Calculated properties

Formula  Symmetry  Case  Functional  Result
1T-CrTe2  P-3m1  sheet, 2 layers  rev-vdW-DF2  density of states within about 0.2 eV of the Fermi level 0.627 states/eV per atom; spin polarisation near the Fermi level 50.55 %; largest spin moment on one atom 2.682 μB
Ir$_4$RhAl$_5$  #123  (110) face, 4.2 Å thick film  PBEsol  density of states within about 0.2 eV of the Fermi level 0.742 states/eV per atom